compound & symmetry & theory & result \\
\hline
delafossite LuAgO$_{2}$ & - & r²SCAN & EFG V$_{zz}$ (Ag) -20.1 ×10²¹ V/m²; EFG asymmetry parameter η at the Ag site 0.00; EFG V$_{zz}$ (Lu) 23.0 ×10²¹ V/m²; EFG asymmetry parameter η at the Lu site 0.00; abs(C$_{Q}$) for Lu 1937 MHz; highest Lu NQR frequency 415 MHz \\
SnRuS & P21/c & r²SCAN & average imaginary part of the interband relative permittivity (800–2500 nm) 28 \\
SrAg2GaAl & Imm2 & r²SCAN & elastic stiffness C11 103 GPa; elastic stiffness C12 23.9 GPa; elastic stiffness C13 58.0 GPa; elastic stiffness C22 104 GPa; elastic stiffness C23 52.9 GPa; elastic stiffness C33 86.4 GPa \\
MgTaCo$_{2}$ & P4/mmm & r²SCAN & σ$_{abs}$/V for a small spherical nanoparticle in water at λ = 400–700 nm 11 μm²/μm³; σ$_{abs}$/V for a small spherical nanoparticle in water at λ = 700–1350 nm 5.1 μm²/μm³ \\
ScTaCo$_{4}$ & F$\bar{4}$3m & r²SCAN & free-carrier plasma frequency 3.02 eV; square root of the mean-square Fermi velocity 2.77 ×10⁵ m/s; product of electrical resistivity ρ and carrier mean free path λ 16.2 ×10⁻¹⁶ Ω m²; spin polarization of the current 41 % \\
CaW(PO$_{4}$)$_{2}$ & C2/m & r2SCAN+U shifted to the HSE06 gap & n$_{∞}$ 1.81; ε$_{inf}$ 3.28; index of refraction n for 589 nm light 1.85; static electronic birefringence 0.084; Δn(589 nm) 0.094; direct optical absorption onset E$_{onset}$ at 1 μm⁻¹ 3.52 eV \\
SnTaF7 & P21/m & r²SCAN & conduction-band effective mass 7.80 mₑ \\
CsTlSnSe$_{3}$ & C2/m & r2SCAN+rVV10 & m$_{h}$* (∥ a) 0.81 mₑ; effective mass of holes in the b direction 1.6 mₑ; effective hole mass along the ab-plane normal 8.2 mₑ \\
CrPd$_{12}$Au$_{3}$ & P4/mmm & r²SCAN & magnetic moment 0.0 μB per atom \\
Pd$_{15}$AlSn$_{4}$ & P4/mmm & r²SCAN & free-carrier plasma frequency 2.79 eV; square root of the mean-square Fermi velocity 2.91 ×10⁵ m/s; product of electrical resistivity ρ and carrier mean free path λ 22.5 ×10⁻¹⁶ Ω m²; lowest plasma frequency ω$_{p}$ 2.39 eV; ω$_{p}$,max 2.96 eV; ρ × λ (best axis) 20.2 ×10⁻¹⁶ Ω m² \\
KBiTe$_{2}$O$_{8}$ & C2/c & r²SCAN & distance between the nearest tellurium and oxygen atoms 1.86 Å; distance between the nearest bismuth and oxygen atoms 2.18 Å; distance between the nearest potassium and oxygen atoms 2.84 Å \\
Y$_{2}$Pt$_{3}$GaAl$_{4}$ & P$\bar{4}$m2 & r²SCAN & ħω_p (intraband, unscreened) 4.93 eV; smallest principal value of unscreened ħω_p 3.04 eV; lowest plasmon excitation energy 15.36 eV; Q$_{LSP}$ (−ε′/ε″) at 633 nm 0.72; solar absorptance at zero transmittance 36 %; VLT (10 nm film) 35 % \\
Rb$_{2}$SnAs$_{2}$S$_{6}$ & P$\bar{3}$ & r2SCAN+rVV10 & energy spacing of the two uppermost valence bands 0.12 eV \\
ZrCo$_{2}$Zn & Fm$\bar{3}$m & r²SCAN & shear elastic modulus 68.8 GPa; elastic modulus 176 GPa; Poisson's ratio ν 0.28; crystal density 8.19 g/cm3; inverse volume compressibility 130 GPa; universal anisotropic index 0.24 \\
Ba$_{3}$InAs$_{3}$ & Cmce & r2SCAN+rVV10 & distance between the nearest indium and arsenic atoms 2.66 Å; distance between the nearest barium and arsenic atoms 3.28 Å \\
Li2Ni3F8 & C2/m & HSE & max. abs. magnetic moment per Ni atom (within atomic spheres) 1.76 Bohr magnetons \\